Computed values

At the DD-RSH-CAM level, Si incorporated on the Se sublattice (Si(Se)) in ZnSe (zinc selenide) shows a Si–Zn nearest-neighbour bond length for charge 0 of 2.39 Å, a Si off-site displacement, q = 0 of 0.09 Å, a Si–Zn nearest-neighbour bond length for charge -1 of 2.33 Å, a Si off-site displacement, q = -1 of 0.10 Å, a Si–Zn nearest-neighbour bond length for charge -2 of 2.30 Å and a Si off-site displacement, q = -2 of 0.05 Å.